DFT results

HfZr$_{2}$PdNi$_{3}$Sb$_{4}$ (Pm); r2SCAN; average first-shell bond length around the Sb site 2.811 Å
BaSb$_{2}$O$_{6}$ (C2/c); r2SCAN; average first-shell bond length around the Sb site 2.005 Å
Sr$_{4}$Mg$_{4}$SnSb$_{3}$ (Pm); r2SCAN; average first-shell bond length around the Sb site 3.234 Å
SbS2 (C2/m); HSE06+D3; average first-shell bond length around the Sb site 2.427 Å
C$_{7}$H$_{3}$F$_{2}$Sb (P2$_{1}$/m); r2SCAN+D3(BJ); average first-shell bond length around the Sb site 2.073 Å
Sb7O5F11 (C2); PBEsol; average first-shell bond length around the Sb site 2.383 Å
C$_{2}$H$_{4}$Sb$_{4}$ (Cc); HSE06+D3 (remark: doubtful: the result may have an error that comes from the set-up or the analysis); average first-shell bond length around the Sb site 2.443 Å